Computed values

Compound & System & Method & Remark & Quadrupole coupling C_Q of ⁷¹Ga [MHz] \\
\hline
low-density a-InGaZnO4 model with ρ = 5.53 g·cm⁻³ & Ga atom (bonded to 4 O; to 5 O without the defect; 2.48 Å from the defect) at an O vacancy (charge 0; the missing O was bonded to 2 In and 2 Ga; nearest metals Ga at 1.7 Å, In at 1.8 Å, In at 2.4 Å, Ga at 2.5 Å and In at 3.3 Å) & LAK on r2SCAN geometries & such values missed their lab check; a learned potential made the glass & 14.0 \\